First-principles data

We ran r2SCAN+rVV10 on a neutral Sc atom on In's site in clean InN(0001)-2×2 with In adatoms (1.30 nm² cell) (remark: this method missed its lab check) and found that its energy change on moving the substituent from the fifth atomic layer to an adatom's place (negative if favourable) is 3.43 eV, its segregation energy from the fifth atomic layer to a top-layer site that bears an adatom (negative if favourable) is 0.36 eV, its segregation energy E(threefold top-layer site) − E(atomic layer 5) is 0.21 eV and its energy of segregation to atomic layer 3 from atomic layer 5 (negative values favor segregation) is -0.16 eV.
When a neutral P atom on As's site in clean (2×2)-reconstructed InAs(111)B surface (1.92 nm² cell) is calculated with rev-vdW-DF2//r2SCAN+rVV10 (remark: r2SCAN+rVV10 missed its lab check), the energy change on moving the substituent from the fifth atomic layer to an adatom's place (negative if favourable) is 0.17 eV, the segregation energy from the fifth atomic layer to a top-layer site that bears an adatom (negative if favourable) is 0.02 eV, the segregation energy E(threefold top-layer site) − E(atomic layer 5) is 0.19 eV and the energy of segregation to atomic layer 3 from atomic layer 5 (negative values favor segregation) is -0.06 eV.